{"compound": "a-InGaZnO4 cooled at a rate of 3 × 10¹² K/s", "system": "O atom (bonded to 1 Ga and 3 Zn; 3.32 Å from the defect) at interstitial H (charge +1; as a hydroxyl; nearest metals Zn at 2.4 Å, In at 2.7 Å, Zn at 2.9 Å, Ga at 3.0 Å and Zn at 3.0 Å)", "method": "r2SCAN meta-GGA", "remark": "such values missed their lab check; a learned potential made the glass; includes a lasting rearrangement of the glass", "quadrupole coupling C_Q of ¹⁷O [MHz]": 2.23, "field-gradient asymmetry η": 0.25}
{"compound": "CCH(O)CH2CH2CCHCHCH ring adsorbed on Rh(111)", "method": "r2SCAN+rVV10//rev-vdW-DF2", "remark": "the same calculation in rev-vdW-DF2 missed its lab check; the slab's lower magnetic state isn't used", "formation energy (against H2O(g), CH4(g) and H2(g)) [eV]": 7.86}
{"compound": "amorphous 1:1:2 indium-gallium-zinc oxide", "system": "Zn atom (bonded to 5 O; 3.60 Å from the defect) at an O vacancy (charge 0; the missing O was bonded to 2 In and 2 Zn; nearest metals Zn at 1.7 Å, In at 1.7 Å, In at 2.3 Å, Zn at 3.0 Å and Ga at 3.5 Å)", "method": "r2SCAN meta-GGA", "remark": "not checked against measurements; a learned potential made the glass; the structure isn't a minimum in HSE06; with the core hole its sign may differ", "initial-state Zn 1s binding-energy shift (relative to its element's mean in the defect-free film) [eV]": -0.37, "initial-state Zn 1s binding-energy shift (relative to the same atom without the defect) [eV]": -0.11}
{"compound": "gaseous NCl2", "system": "name: nitrogen dichloride", "method": "binary-encounter-Bethe (BEB) theory on Hartree-Fock orbitals with an ωB97M-V threshold", "remark": "not checked against measurements", "total electron-impact ionization cross section at 100 eV [Å²]": 7.36, "total electron-impact ionization cross section at 200 eV [Å²]": 5.86, "total electron-impact ionization cross section at 500 eV [Å²]": 3.44, "total electron-impact ionization cross section at 1000 eV [Å²]": 2.08}
{"compound": "gas-phase ion-pair formation e⁻ + MoO(NMe2) → MoO⁺ + NMe2⁻ + e⁻", "method": "PBE0-D3(BJ)//ωB97X-D3(BJ)", "remark": "not checked against measurements; a ground state's spin is unsure", "thermochemical threshold energy at 0 K [eV]": 10.75}
{"compound": "amorphous 1:1:4 indium-gallium-zinc oxide", "system": "Zn atom (bonded to 5 O; 3.84 Å from the defect) at an O vacancy (charge +2; the missing O was bonded to 1 Ga and 3 Zn; nearest metals Zn at 1.8 Å, Zn at 2.3 Å, Zn at 2.3 Å, Ga at 2.3 Å and Ga at 3.2 Å)", "method": "r2SCAN meta-GGA", "remark": "not checked against measurements; a learned potential made the glass; includes a lasting rearrangement of the glass; without the cell's charged background, about 0.2 eV higher per unit of positive charge; with the core hole its sign may differ", "initial-state Zn 1s binding-energy shift (relative to its element's mean in the defect-free film) [eV]": -0.37, "initial-state Zn 1s binding-energy shift (relative to the same atom without the defect) [eV]": -0.54}
{"compound": "the reaction chd* → cyclo[CH2CHCHCHCHCH]* + H* on Ru/Si-terminated CsCl-type RuSi(110)", "system": "chd: 1,3-cyclohexadiene", "method": "RPBE//rev-vdW-DF2", "activation barrier from the adsorbed reactant [eV]": 0.97, "energy of the transition state relative to the gas-phase reactant [eV]": 0.92}
{"compound": "amorphous Al2O3 with 7.2×10¹⁴ OH/cm²", "system": "reaction O-H* + SiHCl3 → O-SiCl3* + H2, 10 Pa gas pressure, 1.11 nm² cell", "method": "transition-state theory on r2SCAN+rVV10", "remark": "this method missed its lab check on sticking probabilities; a higher saddle may lie on the way; includes a surface proton's move; one patch of a glass that a learned potential made; other bonds change too; the slab has a lower form; with estimated vibrations", "log10 of the net rate per site in s⁻¹, ignoring competing reactions (150 °C)": 3.7, "log10 of the net rate per site in s⁻¹, ignoring competing reactions (250 °C)": 3.0, "log10 of the net rate per site in s⁻¹, ignoring competing reactions (350 °C)": 2.4, "log10 of the net rate per site in s⁻¹, ignoring competing reactions (450 °C)": 2.0}
{"compound": "Si(111) slab with every first-layer Si terminated by a single OH", "system": "Mo atom (in ClMoO2; bonded to 2 O and Cl, and to O of the surface) of the adsorbed product of the step O-H* + MoO2Cl2 → O-MoO2Cl* + HCl, adsorbed at an areal density of 0.87/nm²", "method": "r2SCAN on r2SCAN+rVV10 geometries", "remark": "an idealized termination; the product may have lower forms", "Bader charge of Mo (ground state) [e]": 2.56}
{"compound": "aqueous conversion of [Bi(C2H3O2)(H2O)6]²⁺ (dodecahedral, singlet, ligand bound by 2 carboxyl O) to [Bi(C2H3O2)(H2O)7]²⁺ (square antiprismatic, singlet, ligand bound by 1 carboxyl O)", "system": "balanced by liquid water; ligand, in any protonation state: acetate", "method": "ωB97M-V/SMD//B3LYP-D4 with no outer waters", "remark": "not checked against measurements", "standard Gibbs energy change at 25 °C [kJ/mol]": 17.0}
{"compound": "polar o-ZrO2 with 6.25% of the cations replaced by Al and 1.56% of the O sites left vacant as compensation", "system": "film constrained in plane to the (001) net of the polar phase, biaxially strained by -1%, own lowest-energy orientation, alloy modeled by one Zr30Al2O63 SQS", "method": "r2SCAN+rVV10", "mean Bader charge of Al [e]": 2.60, "mean Bader charge of Zr [e]": 2.69, "mean Bader charge of O [e]": -1.36}
{"compound": "non-crystalline In2O3", "system": "O atom (bonded to 4 In; 3.57 Å from the defect) at an O vacancy holding one H (charge +1; as H on metal; the missing O was bonded to 4 In; nearest metals In at 2.2 Å, In at 2.2 Å, In at 2.4 Å, In at 2.6 Å and In at 3.6 Å)", "method": "r2SCAN meta-GGA", "remark": "not checked against measurements; a learned potential made the glass; includes a lasting rearrangement of the glass; without the cell's charged background, about 0.2 eV higher per unit of positive charge; with the core hole its sign may differ", "initial-state O 1s binding-energy shift (relative to its element's mean in the defect-free film) [eV]": 0.31, "initial-state O 1s binding-energy shift (relative to the same atom without the defect) [eV]": 0.02}
{"compound": "O-terminated TiN(111) (1 ML of O on the sites of the next N layer, with H on one third of the O atoms)", "system": "C atom (in C7H18NSi, which has no bond to the surface; bonded to 2 H, N and C; one of 2 alike) of reacted trimethyl(pyrrolidino)silane (turned into C7H18NSi (with H from the slab, with no bond to the surface)), adsorbed at an areal density of 1.08/nm²", "method": "r2SCAN+rVV10", "remark": "an idealized termination; other products may be lower", "bond length C-H [Å]": 1.09, "bond length C-N [Å]": 1.51, "bond length C-C [Å]": 1.52, "height above the adsorbate-free surface's top heavy atom [Å]": 2.7}
{"compound": "gaseous YCl2(NCMe)", "system": "name: (acetonitrile)dichloroyttrium", "method": "ωB97M-V//ωB97X-D3(BJ)", "remark": "not checked against measurements", "adiabatic electron affinity (the anion is rearranged) [eV]": 3.55}
{"compound": "adsorbed NH2 on Al-terminated Al3Ti(110)", "method": "rev-vdW-DF2", "remark": "this method missed its lab check", "formation energy (against NH3(g) and H2(g)) [eV]": -1.06}
{"compound": "amorphous In-Ga-Zn oxide (In:Ga:Zn = 4:1:1)", "system": "O atom (bonded to 1 In and 3 Zn; 2.80 Å from the defect) at interstitial H (charge -1; as H on metal; nearest metals Zn at 1.7 Å, In at 2.3 Å, In at 2.4 Å, In at 2.5 Å and In at 3.0 Å)", "method": "HSE06 on r2SCAN geometries", "remark": "such values missed their lab check; a learned potential made the glass; usually not the lowest form at this charge; includes a lasting rearrangement of the glass; the sign means little, as η is near 1", "quadrupole coupling C_Q of ¹⁷O [MHz]": -1.00}
{"compound": "gas-phase dissociative electron attachment e⁻ + SeCl(NHMe) → SeCl + NHMe⁻", "method": "r2SCAN-D4//ωB97X-D3(BJ)", "remark": "not checked against measurements", "thermochemical threshold energy at 0 K [eV]": 2.11}
{"compound": "wurtzite-structure BeO with 41.7% of its cation sites occupied by Mg", "system": "stress-free, Be28Mg20O48 SQS supercell, one configuration, monodomain", "method": "HSE06 hybrid DFT", "remark": "not checked against measurements; uncertain, as one strain is very soft", "piezoelectric constant d33 [pm/V]": 17.4, "piezoelectric constant d31 [pm/V]": -7.6, "piezoelectric constant d15 [pm/V]": -1.2}
{"compound": "ferroelectric orthorhombic (Pca2_1) ZrO2(111) sandwiched between short-circuited N-terminated VN(111) electrodes", "system": "6 cation planes thick, rock-salt VN strained to fit the film, abrupt single-domain model, polarization counted from cubic fluorite, at the interface that the polarization points toward", "method": "r2SCAN+rVV10", "remark": "not checked against measurements; the electrode is strained by up to 6.5%; an electrode reconstructed", "areal density of contacts from the film's O to the electrode's V [per nm²]": 4.4, "shortest length of contacts from the film's O to the electrode's V [Å]": 1.75, "mean length of contacts from the film's O to the electrode's V [Å]": 1.83, "areal density of contacts from the film's Zr to the electrode's N [per nm²]": 6.6, "shortest length of contacts from the film's Zr to the electrode's N [Å]": 2.19, "mean length of contacts from the film's Zr to the electrode's N [Å]": 2.25}
{"compound": "CH3C(O)NC_ads on cobalt (0001)", "method": "rev-vdW-DF2", "shortest bond from adsorbate C to surface Co [Å]": 1.90, "shortest bond from adsorbate O to surface Co [Å]": 1.94, "longest C-N bond length within the adsorbate [Å]": 1.34, "C-C bond length within the adsorbate [Å]": 1.50, "longest C-H bond length within the adsorbate [Å]": 1.10, "C-O bond length within the adsorbate [Å]": 1.28}
{"compound": "reaction Mo(CH3C(CH2)(CH3)N)* → Mo* + CH3C(CH2)(CH3)N* on Si-terminated tetragonal MoSi2(112)", "method": "harmonic transition-state theory on optB88-vdW//rev-vdW-DF2", "remark": "the same calculation in rev-vdW-DF2 missed its lab check on barriers; the surface itself rearranges; no saddle, and the path may rise further", "log10 of the backward rate constant in s⁻¹ (300 °C, per site at unit coverages)": 4.9}
{"compound": "F-terminated m-HfO2(-111) (18.3 F nm⁻²)", "system": "reaction Hf(py)* + 4 F* → Hf vacancy + HfF4(py)(g) (py = pyridine) at a top Hf atom (originally bonded to already come out onto the surface, 6.3 Å from its site, and has 6 F), after surface restructuring, in a cell of 1.31 nm²", "method": "ωB97M-V//r2SCAN+rVV10", "remark": "not checked against measurements; the surface has many rebuilt forms, and lower ones may exist; the surface is metastable, as it has a lower form", "desorption energy of the etch product [eV]": 3.56}
{"compound": "HfZrO4", "space_group": "P21", "system": "H on O's site, an ordered alloy, on the 2a site with 2 Zr + 1 Hf + 1 O neighbours at a mean 2.21 Å", "method": "r2SCAN meta-GGA", "remark": "this charge state isn't settled", "Bader charge of the H atom (defect charge -2) [e]": -0.71, "Bader charge of the H atom (defect charge -3) [e]": -0.84}
{"compound": "pristine Cu(111)", "system": "reaction Hf(NMe2)4 → Hf(NMe2)3* + NMe2* (Hf(NMe2)4 = tetrakis(dimethylamido)hafnium) at a full inhibitor layer of hexanethiol (bound by HexSH → C6H13S* + ½ H2; 6.1 per nm²), less one molecule per cell,, cell footprint 1.48 nm²", "method": "r2SCAN+rVV10", "remark": "not checked against measurements; a surface atom is drawn up, over an unknown barrier; from a constrained structure, not a true saddle; its electronic state is in doubt", "transition-state energy (relative to the separated reactants) [eV]": 3.93, "activation barrier (from the adsorbed state) [eV]": 4.50}
{"compound": "reaction ring-C6* → chain-C6* on Si-terminated C54-TiSi2(111)", "system": "chain-C6: a chain of bare carbon atoms, ring-C6: a ring of bare carbon atoms", "method": "harmonic transition-state theory on rev-vdW-DF2", "remark": "this method missed its lab check on barriers; the surface itself rearranges", "log10 of the forward rate constant in s⁻¹ (200 °C)": 2.7, "log10 of the forward rate constant in s⁻¹ (300 °C)": 4.6, "log10 of the forward rate constant in s⁻¹ (400 °C)": 6.0, "log10 of the backward rate constant in s⁻¹ (300 °C)": -3.7}
{"compound": "amorphous In-Ga-Zn oxide (In:Ga:Zn = 1:3:2)", "system": "O atom (bonded to 1 In and 2 Ga; 3.94 Å from the defect) at interstitial H (charge -1; as a hydroxyl; nearest metals Ga at 2.4 Å, Ga at 2.4 Å, In at 2.6 Å, In at 2.6 Å and Ga at 3.0 Å)", "method": "r2SCAN meta-GGA", "remark": "such values missed their lab check; a learned potential made the glass; it may ionize in a larger cell; metals trap two of the electrons, and in HSE06 such forms are almost never as stable as charge +1", "quadrupole coupling C_Q of ¹⁷O [MHz]": 5.82, "field-gradient asymmetry η": 0.53}
{"compound": "breaking of the In-O bond in [In(OH)3-OSi(OH)3]⁻ (a model cluster for indium silicate) by HCl in aqueous solution", "system": "microsolvated by 3 additional H2O, c(preassociated etchant) = 1 mol/L, entering ligand first adds to the metal center", "method": "LC-ωPBE-D3(BJ)/SMD//B3LYP-D4", "remark": "this method missed its lab check; the change with temperature is unreliable; the metal has fewer neighbors than in many solids, so may react far more easily than its film; the metal may hold too few waters; ωB97M-V's barriers on metals are below measured ones; forms with a further bridge, which can be much lower, were left out", "log10 of the Eyring rate per bond in s⁻¹ (80 °C, 1 mol/L of preassociated etchant)": 8.1}
{"compound": "NiAl(110) surface carrying 4.3 Cl atoms per nm² on its terrace", "system": "etch step *NiCl + *Cl → NiCl2(g) (the Ni is an adatom, and takes Cl from the terrace), simulation cell with a 0.92 nm² cross-section parallel to the surface", "method": "rev-vdW-DF2//r2SCAN+rVV10", "remark": "not checked against measurements", "reaction energy (to the adsorbed product in its lowest form found) [eV]": -0.15}
{"compound": "gaseous NbBr3", "system": "10 Pa in 100 Pa N2", "method": "unimolecular rate theory on ωB97M(2)//PBE0-D3(BJ)", "remark": "the same calculation in ωB97M-V missed its lab check on main-group rates", "log10 of an upper bound on the total one-step unimolecular decomposition rate in s⁻¹ (100 °C)": -34.9, "log10 of an upper bound on the total one-step unimolecular decomposition rate in s⁻¹ (200 °C)": -24.9, "log10 of an upper bound on the total one-step unimolecular decomposition rate in s⁻¹ (300 °C)": -18.4, "log10 of an upper bound on the total one-step unimolecular decomposition rate in s⁻¹ (400 °C)": -14.0}
{"compound": "gaseous MoO2HBr", "method": "PBE0-D3(BJ)", "Mo-O distance (centre to ligand) [Å]": 1.662, "Mo-H distance (centre to ligand) [Å]": 1.707, "Mo-Br distance (centre to ligand) [Å]": 2.391, "intrinsic atomic orbital charge on the central Mo [e]": 1.47, "Bader charge on the central Mo [e]": 2.32}
{"compound": "the reaction Al(N(CH3)2)3Cl* → Al(N(CH3)2)3* + Cl* on Al/Ir-terminated IrAl(110)", "method": "RPBE//rev-vdW-DF2", "remark": "this method puts whole depositions too far uphill", "reaction energy (each species adsorbed separately) [eV]": -0.52}
{"compound": "Q³ α-cristobalite SiO2(101) surface (4.9 SiOH nm⁻²)", "system": "band of the umbrella of SiH3 bonded to O (one mode per cell) at the reacting site before the step O-SiH3* + H2O → O-SiH2(OH)* + H2 (earlier: SiH3(NiPr2) binds at O-H and loses NiPr2 as HNiPr2), cell covering 1.6 square nanometres", "method": "DFT (PBEsol)", "remark": "such values missed their lab check in r2SCAN+rVV10", "harmonic wavenumber [cm-1]": 949}